{"compound": "InGaS2", "space_group": "Pmn21", "method": "DFT-r2SCAN", "formation energy [eV per atom]": -0.7}
{"compound": "Mo3N2", "space_group": "R-3c", "method": "r²SCAN+D3(BJ)", "formation energy [eV per atom]": -0.4}
{"compound": "Ba2ZnTe2F2", "space_group": "P-4m2", "method": "LAK", "remark": "doubtful: it includes the strain energy of another functional's geometry", "formation energy [eV per atom]": -2.6}
{"compound": "Hf3MoW2N6", "space_group": "R32", "method": "r²SCAN+SOC", "formation energy [eV per atom]": -0.9}
{"compound": "Cd3ZnTe4", "space_group": "Cm", "method": "DFT-HSE06", "formation energy [eV per atom]": -0.6}
{"compound": "Rh6GaSn", "space_group": "Cmmm", "method": "DFT-PBEsol", "formation energy [eV per atom]": -0.3}
{"compound": "In5PAs4", "space_group": "I-4", "method": "DFT-r2SCAN", "formation energy [eV per atom]": -0.4}
{"compound": "CsYTl2I6", "space_group": "R3", "method": "DFT (LDA)", "remark": "doubtful: it includes the strain energy of another functional's geometry", "formation energy [eV per atom]": -1.4}
{"compound": "MgGaAlSe2Te2", "space_group": "C2", "method": "DFT-r2SCAN", "formation energy [eV per atom]": -0.8}
{"compound": "Nb3C2", "space_group": "C2/m", "method": "DFT-r2SCAN", "formation energy [eV per atom]": -0.7}
{"compound": "Cs4STe", "space_group": "R-3m", "method": "DFT-HSE06", "formation energy [eV per atom]": -1.1}
{"compound": "Sr2LaNbO6", "space_group": "C2/m", "method": "WC", "remark": "doubtful: it includes the strain energy of another functional's geometry", "formation energy [eV per atom]": -3.1}
{"compound": "PbSnS2", "space_group": "Pmc21", "method": "DFT-HSE06", "remark": "doubtful: it includes the strain energy of another functional's geometry", "formation energy [eV per atom]": -0.5}
{"compound": "Sr4TeSe3", "space_group": "R-3m", "method": "PET-MAD-S 1.6+D3(BJ) (machine-learned potential)", "formation energy [eV per atom]": -2.3}
{"compound": "Ag3Cu", "space_group": "I4/mmm", "method": "r²SCAN+SOC", "formation energy [eV per atom]": 0.1}
{"compound": "ScRuNiIn", "space_group": "F-43m", "method": "optPBE-vdW", "formation energy [eV per atom]": -0.4}